When As substituting for S in UPS [P4/nmm] (1 in 8) is calculated with PET-OMat-S (machine-learned potential), the energy of substitution is 1.5 eV. We ran DFT (PBEsol) on a Va_{Al}^0 center (4-fold site) in LaAl4 [#139] (supercell of 25 atoms, under lanthanum-rich conditions) and found that its ΔEf is 0.0 eV. When Hf5PtZn4 [P4/mmm] is calculated with hybrid DFT (HSE06), the N(E) within ~0.4 eV of EF is 0.412 states/eV per atom. When the (10-10) surface of Mo2CrRuN4 [P-3m1] (9.7 Å film) is calculated with DFT (r2SCAN), the N(E) within ~0.2 eV of EF is 0.456 states/eV per atom, the spin polarisation near the Fermi level is 9.71 % and the highest spin moment of any atom is 2.389 Bohr magnetons. When a Cd_{Zn} center in Y2NiZnO6 [#148] (site fraction 1/4) is calculated with PBEsol+DMFT, the maximum PM-phase persistent d-shell moment is 0.046 Bohr magnetons and the highest instantaneous on-site magnetic moment of the d electrons is 1.191 Bohr magnetons. We ran DFT (PBEsol) on Ru2Ni2Cu [P-3m1] and found that its a is 2.619 Å, its length of lattice vector c is 10.11 Å, its calculated density is 10.60 g/cm³, its average nearest-neighbor distance ⟨dNN⟩ is 2.509 Å and its average nearest-neighbor distance around Ru (CN = 12) is 2.585 Å. When the ordered Mg0.4Zn0.6Se (100) surface [#119] (film 6.1 angstroms in thickness) is calculated with DFT (r2SCAN), the valence band maximum below the vacuum level is 5.8 eV. We ran HSE06+D3 on an isolated sheet of GaS2 [#2] (3-layer slab) and found that its me* is 0.35 m₀. We ran DFT (PBEsol) on the (100) surface of Cd2Zn3S3Se2 [Imm2] (7.9 Å film) and found that its surface energy is 0.4 J m⁻². We ran r2SCAN+rVV10 on a Fe_{Ru} center in hcp ruthenium [#194] (site fraction 1/36) and found that its N(E) within ~0.4 eV of EF is 0.759 states/eV per atom, its spin polarisation near the Fermi level is -0.26 %, its net magnetic moment of the simulation cell (spin only) is 1.939 Bohr magnetons and its highest spin moment of any atom is 2.819 Bohr magnetons. We ran DFT (r2SCAN) on the MgCo4Sn6 (001) surface [#121] (film 14.0 angstroms in thickness) and found that its N(E) within ~0.2 eV of EF is 0.532 states/eV per atom. When a Sc_{Ta}^0 center in ScHf2TaC4 [#10] (32-atom host supercell) is calculated with AM05, the N(E) within ~0.4 eV of EF is 0.223 states/eV per atom. When In2S3 [R-3c] is calculated with DD-RSH-CAM, the computed widest band gap in the vicinity of the Fermi level is 1.538 eV and the computed energy separation between the highest filled and lowest empty states is 1.538 eV. In experiments on In2S3 (I41/amd), the band gap is 1.96 eV. When Sb substituting for S (site 1 of 6) in BiAs3S6 [P21/m] (1 in 24) is calculated with r2SCAN+rVV10, the computed widest band gap in the vicinity of the Fermi level is 0.657 eV and the computed energy separation between the highest filled and lowest empty states is 0.000 eV. We ran DFT (r2SCAN) on a neutral Ta vacancy (site 2 of 2) in HfTa2NbN4 [P3m1] (32-atom cell) and found that its N(E) within ~0.4 eV of EF is 0.264 states/eV per atom. We ran r2SCAN+D3(BJ) on Ta2CrS6 [C2/m] and found that its N(E) within ~0.2 eV of EF is 0.263 states/eV per atom, its spin polarisation near the Fermi level is -47.89 % and its highest spin moment of any atom is 2.649 Bohr magnetons. We ran DFT (r2SCAN) on the (10-11) surface of MgZr2 [C2/m] (8.2 Å film) and found that its N(E) within ~0.2 eV of EF is 1.179 states/eV per atom. We ran hybrid DFT (HSE06) on a Va_{O}^0 center (site 2 of 3) in Sr2Bi2O5 [#14] (36-atom host supercell) and found that its computed widest band gap in the vicinity of the Fermi level is 2.017 eV and its computed energy separation between the highest filled and lowest empty states is 2.017 eV. When Nb3Ge2 [#127] is calculated with r2SCAN+rVV10, the N(E) within ~0.4 eV of EF is 0.525 states/eV per atom. We ran mBJ on scandium oxyorthosilicate [#141] and found that its direction-averaged hole mass mh (harmonic mean) is 2.086 m₀. When a Va_{Ca}^0 center in CaCuPtGe2 [#119] (25-atom host supercell) is calculated with DFT (r2SCAN), the mean radial shift ⟨Δr⟩ of the defect's first neighbours (negative if inward) is 0.001 Å and the maximum displacement of a host atom from its unrelaxed position is 0.086 Å. We ran HSEsol on a W_{Ta}^0 center (site 4 of 5) in ordered Ta7W0.5Mo0.5 [#123] (32-atom host supercell) and found that its N(E) within ~0.4 eV of EF is 0.971 states/eV per atom. When a Mn_{V} center (site 4 of 4) in HfV8Mo3 [#156] (site fraction 1/24) is calculated with r2SCAN+rVV10, the energy of substitution is 0.0 eV. When a Va_{Ta}^0 center (14-fold site) in Ta3Nb4Fe [#123] (32-atom host supercell) is calculated with DFT (r2SCAN), the mean radial shift ⟨Δr⟩ of the defect's first neighbours (negative if inward) is -0.036 Å and the maximum displacement of a host atom from its unrelaxed position is 0.075 Å. When a slab cut parallel to the (110) plane of Rh5Ni (around 8 Å thick, {100} surface in the parent cubic setting) is calculated with HISS, the computed band gap is 0.0 eV. When SnSbAs2 [R3m] is calculated with vdW-DF2 (remark: doubtful: it relaxed to a cell whose proportions differ from the given one's by over 8%), the N(E) within ~0.4 eV of EF is 0.551 states/eV per atom. We ran vdW-DF-cx on the Ti5AlSb2 (101) surface [#140] (film 11.5 angstroms in thickness) and found that its N(E) within ~0.2 eV of EF is 1.155 states/eV per atom. When a slab cut parallel to the (100) plane of SrCuZnGe2 (thickness ≈ 9 Å, indices referred to the ordered cell, Cd substituted for the outermost Zn) is calculated with hybrid DFT (HSE06), the electron work function is 3.9 eV. We ran OFR2 on a W_{V} center in vanadium aluminum carbide MAX phase (site fraction 1/16) and found that its N(E) within ~0.4 eV of EF is 0.549 states/eV per atom. We ran MS0 on Y substituting for Sr in SrAg4Zn [P3m1] (1 in 9) (remark: doubtful: it includes the strain energy of another functional's geometry) and found that its energy of substitution is 0.1 eV. We ran TM on ordered Ba0.5Sr0.5PtGa [#164] and found that its N(E) within ~0.2 eV of EF is 0.586 states/eV per atom. When ordered SnSe1.5Te0.5 [#9] is calculated with rev-vdW-DF2, the ΔHf is -0.3 eV/atom.